SnAs4S7 in #8
functional: GGA-PBEsol
volume: 21.7 Å³ per atom